Computed values

B3LYP-D4/C-PCM with no outer waters gives aqueous [TeO2F2(OH)2]²⁻ (octahedral, singlet) a r(Te–F) of 2.041 Å, a shortest bond length from Te to oxo of 1.857 Å, a longest bond length from Te to oxo of 1.866 Å and a r(Te-OH) of 2.014 Å.